Computed values

Q: What does r²SCAN give for Ta8Co (I4/mmm)?
A: The Im ε_inter at ħω = 3 eV is 16 and the Im ε_inter at ħω = 5 eV is 13.

Q: What does r²SCAN give for BiGaAsO6 (P-31c)?
A: The Im ε_inter at ħω = 0.5 eV is 0.07, the Im ε_inter at ħω = 0.75 eV is 0.03, the Im ε_inter at ħω = 1 eV is 0.25, the Im ε_inter at ħω = 1.25 eV is 1.7, the Im ε_inter at ħω = 1.5 eV is 2.9 and the Im ε_inter at ħω = 2 eV is 2.9.

Task: estimate the r²SCAN result for Zr4RhN2 (Cmcm).
Answer: Im ε_inter at ħω = 3 eV 12 and Im ε_inter at ħω = 5 eV 10

Task: estimate the r²SCAN result for PtInGa3 (P21/m).
Answer: Im ε_inter at ħω = 3 eV 15 and Im ε_inter at ħω = 5 eV 5.8

Q: What does r²SCAN give for Sr5YZn6 (Cmmm)?
A: The Im ε_inter at ħω = 3 eV is 5.3 and the Im ε_inter at ħω = 5 eV is 4.4.

Q: What does r²SCAN give for MgAg2In (Fm-3m)?
A: The Im ε_inter at ħω = 0.5 eV is 32, the Im ε_inter at ħω = 0.75 eV is 6.4, the Im ε_inter at ħω = 1 eV is 2.1, the Im ε_inter at ħω = 1.25 eV is 2.1, the Im ε_inter at ħω = 1.5 eV is 9.2 and the Im ε_inter at ħω = 2 eV is 31.

Task: estimate the r²SCAN result for W3Ni2Ir2 (Cmmm).
Answer: Im ε_inter at ħω = 3 eV 23 and Im ε_inter at ħω = 5 eV 13

Task: estimate the r²SCAN result for Ca3Mg7Cu2 (R-3m).
Answer: Im ε_inter at ħω = 0.5 eV 92, Im ε_inter at ħω = 0.75 eV 49, Im ε_inter at ħω = 1 eV 35, Im ε_inter at ħω = 1.25 eV 18, Im ε_inter at ħω = 1.5 eV 9.5 and Im ε_inter at ħω = 2 eV 5.7

Q: What does r²SCAN give for Mg2ZrPd8 (C2/m)?
A: The Im ε_inter at ħω = 3 eV is 15 and the Im ε_inter at ħω = 5 eV is 5.7.

Q: What does r²SCAN give for YHfCu10 (Pmmm)?
A: The Im ε_inter at ħω = 0.5 eV is 95, the Im ε_inter at ħω = 0.75 eV is 71, the Im ε_inter at ħω = 1 eV is 37, the Im ε_inter at ħω = 1.25 eV is 22, the Im ε_inter at ħω = 1.5 eV is 16 and the Im ε_inter at ħω = 2 eV is 12.

Task: estimate the r²SCAN result for La2Pt4Ga3Sn (P-4m2).
Answer: Im ε_inter at ħω = 0.5 eV 65, Im ε_inter at ħω = 0.75 eV 65, Im ε_inter at ħω = 1 eV 39, Im ε_inter at ħω = 1.25 eV 30, Im ε_inter at ħω = 1.5 eV 19 and Im ε_inter at ħω = 2 eV 13

Q: What does r²SCAN give for Zr3Ni2PdAl3 (P-62m)?
A: The Im ε_inter at ħω = 0.5 eV is 25, the Im ε_inter at ħω = 0.75 eV is 36, the Im ε_inter at ħω = 1 eV is 29, the Im ε_inter at ħω = 1.25 eV is 27, the Im ε_inter at ħω = 1.5 eV is 26 and the Im ε_inter at ħω = 2 eV is 29.

Q: What does r²SCAN give for hafnium diantimonide (Pnnm)?
A: The Im ε_inter at ħω = 3 eV is 20 and the Im ε_inter at ħω = 5 eV is 12.

Task: estimate the r²SCAN result for Pd5Zn4In (P4/mmm).
Answer: Im ε_inter at ħω = 3 eV 7.8 and Im ε_inter at ħω = 5 eV 7.2

Q: What does r²SCAN give for Cu3Au2Zn3 (Pmmm)?
A: The Im ε_inter at ħω = 3 eV is 9.8 and the Im ε_inter at ħω = 5 eV is 4.7.

Task: estimate the r²SCAN result for ScCu2Ga (P63/mmc).
Answer: Im ε_inter at ħω = 0.5 eV 58, Im ε_inter at ħω = 0.75 eV 42, Im ε_inter at ħω = 1 eV 23, Im ε_inter at ħω = 1.25 eV 18, Im ε_inter at ħω = 1.5 eV 14 and Im ε_inter at ħω = 2 eV 12

Task: estimate the r2SCAN+rVV10 result for Nb2Se3S (P3m1).
Answer: Im ε_inter at ħω = 0.5 eV 0.40, Im ε_inter at ħω = 0.75 eV 0.83, Im ε_inter at ħω = 1 eV 4.6, Im ε_inter at ħω = 1.25 eV 6.0, Im ε_inter at ħω = 1.5 eV 6.6 and Im ε_inter at ħω = 2 eV 5.5

Task: estimate the r²SCAN result for CaZr2Ir2 (I4/mmm).
Answer: Im ε_inter at ħω = 3 eV 10 and Im ε_inter at ħω = 5 eV 13

Task: estimate the r²SCAN result for AgAu2In2 (P4/mbm).
Answer: Im ε_inter at ħω = 0.5 eV 93, Im ε_inter at ħω = 0.75 eV 58, Im ε_inter at ħω = 1 eV 44, Im ε_inter at ħω = 1.25 eV 37, Im ε_inter at ħω = 1.5 eV 25 and Im ε_inter at ħω = 2 eV 14

Q: What does r²SCAN give for YbCoGe2 (Cmcm)?
A: The Im ε_inter at ħω = 0.5 eV is 70, the Im ε_inter at ħω = 0.75 eV is 39, the Im ε_inter at ħω = 1 eV is 27, the Im ε_inter at ħω = 1.25 eV is 21, the Im ε_inter at ħω = 1.5 eV is 16 and the Im ε_inter at ħω = 2 eV is 11.

Task: estimate the r²SCAN result for LaAuIn6 (P4/mmm).
Answer: Im ε_inter at ħω = 0.5 eV 106, Im ε_inter at ħω = 0.75 eV 46, Im ε_inter at ħω = 1 eV 36, Im ε_inter at ħω = 1.25 eV 34, Im ε_inter at ħω = 1.5 eV 33 and Im ε_inter at ħω = 2 eV 29

Task: estimate the r²SCAN result for Ni6Al3Si (P21/m).
Answer: Im ε_inter at ħω = 0.5 eV 67, Im ε_inter at ħω = 0.75 eV 33, Im ε_inter at ħω = 1 eV 22, Im ε_inter at ħω = 1.25 eV 15, Im ε_inter at ħω = 1.5 eV 13 and Im ε_inter at ħω = 2 eV 12

Q: What does r²SCAN give for Ti5ZnAl2 (I4/mmm)?
A: The Im ε_inter at ħω = 0.5 eV is 62, the Im ε_inter at ħω = 0.75 eV is 67, the Im ε_inter at ħω = 1 eV is 48, the Im ε_inter at ħω = 1.25 eV is 40, the Im ε_inter at ħω = 1.5 eV is 27 and the Im ε_inter at ħω = 2 eV is 17.

Q: What does r²SCAN give for MgHfRhCu (F-43m)?
A: The Im ε_inter at ħω = 0.5 eV is 112, the Im ε_inter at ħω = 0.75 eV is 42, the Im ε_inter at ħω = 1 eV is 23, the Im ε_inter at ħω = 1.25 eV is 11, the Im ε_inter at ħω = 1.5 eV is 7.1 and the Im ε_inter at ħω = 2 eV is 7.0.

Task: estimate the r²SCAN result for BiNbSe2 (R-3m).
Answer: Im ε_inter at ħω = 0.5 eV 108, Im ε_inter at ħω = 0.75 eV 54, Im ε_inter at ħω = 1 eV 32, Im ε_inter at ħω = 1.25 eV 24, Im ε_inter at ħω = 1.5 eV 17 and Im ε_inter at ħω = 2 eV 10

Task: estimate the r²SCAN result for Ba4Au (Pm-3m).
Answer: Im ε_inter at ħω = 3 eV 2.1 and Im ε_inter at ħω = 5 eV 2.7

Q: What does r²SCAN give for Ca4RuAg (C2/c)?
A: The Im ε_inter at ħω = 0.5 eV is 58, the Im ε_inter at ħω = 0.75 eV is 38, the Im ε_inter at ħω = 1 eV is 31, the Im ε_inter at ħω = 1.25 eV is 26, the Im ε_inter at ħω = 1.5 eV is 22 and the Im ε_inter at ħω = 2 eV is 11.

Task: estimate the r²SCAN result for Sc2ZnGa3 (Fmmm).
Answer: Im ε_inter at ħω = 0.5 eV 25, Im ε_inter at ħω = 0.75 eV 25, Im ε_inter at ħω = 1 eV 21, Im ε_inter at ħω = 1.25 eV 20, Im ε_inter at ħω = 1.5 eV 18 and Im ε_inter at ħω = 2 eV 21

Q: What does r²SCAN give for Y4Ni11In20 (C2/m)?
A: The Im ε_inter at ħω = 3 eV is 18 and the Im ε_inter at ħω = 5 eV is 8.5.

Q: What does r²SCAN give for Ca2AgAu (Amm2)?
A: The Im ε_inter at ħω = 0.5 eV is 37, the Im ε_inter at ħω = 0.75 eV is 41, the Im ε_inter at ħω = 1 eV is 27, the Im ε_inter at ħω = 1.25 eV is 17, the Im ε_inter at ħω = 1.5 eV is 12 and the Im ε_inter at ħω = 2 eV is 11.

Task: estimate the r²SCAN result for Y4IrAg3 (R-3m).
Answer: Im ε_inter at ħω = 0.5 eV 62, Im ε_inter at ħω = 0.75 eV 40, Im ε_inter at ħω = 1 eV 22, Im ε_inter at ħω = 1.25 eV 14, Im ε_inter at ħω = 1.5 eV 12 and Im ε_inter at ħω = 2 eV 7.9

Task: estimate the r²SCAN result for Cu8As (I4/mmm).
Answer: Im ε_inter at ħω = 0.5 eV 74, Im ε_inter at ħω = 0.75 eV 85, Im ε_inter at ħω = 1 eV 54, Im ε_inter at ħω = 1.25 eV 30, Im ε_inter at ħω = 1.5 eV 18 and Im ε_inter at ħω = 2 eV 11